| crystal | symmetry | case | functional | result |
|---|---|---|---|---|
| Ga6AlAsSb6 | Imm2 | - | PET-MAD-S 1.6 (machine-learned potential) | atomic volume 28.0 A^3/atom |
| tetragonal ZrVZn | P4/nmm | 2.5 GPa | r2SCAN | electronic density of states near the Fermi level (within about 0.2 eV) 0.936 states/eV per atom |